Computed values

According to r2SCAN meta-GGA, Ba2Pd8P (Amm2) has a computed energy band gap of 0.00 eV. At the HSE06 hybrid DFT level, orthorhombic La₂GeB₂O₈ (Pbcn) shows a computed energy band gap of 6.47 eV. According to r2SCAN+rVV10, Ba4RhNBr2 (P2/m) has a computed energy band gap of 0.58 eV. According to HSE06 hybrid DFT, cubic UOS (P2₁3) has a computed energy band gap of 2.35 eV. At the r2SCAN meta-GGA level, tetragonal MgV₄Ru₅ (P4/mmm) shows a computed energy band gap of 0.00 eV. According to HSE06 hybrid DFT, AgFe2Mo3O12 (P-1) has a computed energy band gap of 1.19 eV. According to r2SCAN+rVV10, La6P2Te3Se (C2/m) has a computed energy band gap of 0.00 eV. According to HSE06 hybrid DFT, orthorhombic Ta₂Pd₃S₈ (Pbam) has a computed energy band gap of 1.55 eV.